compound  symmetry  case  theory  remark  surface energy σ [J/m^2]
monoclinic Y6SbTe3S2  C2/m, no. 12  (010) surface plane, 6.2 Å thin film  HSE06 hybrid DFT  doubtful: it includes the strain energy of another functional's geometry  0.91
orthorhombic SrCuO2  -  (100) surface plane, 5.4 Å thin film  HSE06 hybrid DFT  doubtful: it includes the strain energy of another functional's geometry  1.07
tetragonal Pt2AgGa2  P4/mbm, no. 127  (100) surface plane, 3.7 Å thin film  PET-MAD-S 1.6 (machine-learned potential)  -  1.45
orthorhombic Sr3AgIn  Cmcm, no. 63  (001) surface plane, 11.3 Å thin film  DFT (PBEsol)  -  0.54
tetragonal BaZnSe2  P4_2/m, no. 84  (101) surface plane, 4.3 Å thin film  r2SCAN meta-GGA  -  0.36
monoclinic Mn3Ga2Al2  C2/m, no. 12  (100) surface plane, 8.1 Å thin film  HSE06 hybrid DFT  doubtful: it includes the strain energy of another functional's geometry  1.30
cubic VCrFeSi  F-43m, no. 216  (110) surface plane, 6.0 Å thin film  DFT (PBEsol)  -  2.71
K5AuI4  I4/mmm  (100) surface, 9.8 Å film  HSEsol  doubtful: it includes the strain energy of another functional's geometry  0.19
tetragonal RuIrO4  I4_1md, no. 109  (110) surface plane, 11.2 Å thin film  r2SCAN meta-GGA  -  2.14
monoclinic Sn5S6  C2/m, no. 12  (010) surface plane, 11.2 Å thin film  SOGGA  doubtful: it includes the strain energy of another functional's geometry  0.45
MoRh3Al2  P4/mmm  (110) surface, 8.1 Å film  r2SCAN-L  doubtful: it includes the strain energy of another functional's geometry  2.15
tetragonal MgZnO2  P4/nmm, no. 129  (100) surface plane, 9.0 Å thin film  DFT-LDA  doubtful: it includes the strain energy of another functional's geometry  2.17
cubic MgRhPdZn  F-43m, no. 216  (110) surface plane, 6.4 Å thin film  vdW-DF-C09  doubtful: it includes the strain energy of another functional's geometry  1.96
tetragonal LaRu2Si2N  I4/mmm, no. 139  (100) surface plane, 4.1 Å thin film  DFT (PBEsol)  -  1.99
In2BiTe  Cmcm  (001) surface, 9.2 Å film  r2SCAN+D4  -  0.35
ZrMnP  Pnma  (010) surface, 5.4 Å film  HSE06 hybrid DFT  doubtful: it includes the strain energy of another functional's geometry  1.79
tetragonal Pt4PdNi5  P4/mmm, no. 123  (110) surface plane, 7.6 Å thin film  HSE06 hybrid DFT  doubtful: it includes the strain energy of another functional's geometry  1.72
tetragonal MgZn2SSe2  I-4m2, no. 119  (100) surface plane, 7.9 Å thin film  r2SCAN meta-GGA  -  0.47
tetragonal SrPdZnSn2  P4/nmm, no. 129  (100) surface plane, 4.5 Å thin film  OFR2  doubtful: it includes the strain energy of another functional's geometry  0.82
tetragonal CaIr2Sn2  P4/nmm, no. 129  (110) surface plane, 8.7 Å thin film  HISS+SOC  doubtful: it includes the strain energy of another functional's geometry  1.24
Mg3CuAl3Ge2  P-62m  (10-10) surface, 17.4 Å film  DFT-LDA  doubtful: it includes the strain energy of another functional's geometry  0.93
tetragonal ScHfIr2  I4/mmm, no. 139  (100) surface plane, 4.4 Å thin film  BEEF-vdW  doubtful: it includes the strain energy of another functional's geometry  1.73
HfGe  Cmcm  (010) surface, 10.0 Å film  HSE06 hybrid DFT  doubtful: it includes the strain energy of another functional's geometry  1.50
tetragonal LaSc5Rh4  P4/mmm, no. 123  (110) surface plane, 9.1 Å thin film  HSE06 hybrid DFT  doubtful: it includes the strain energy of another functional's geometry  1.43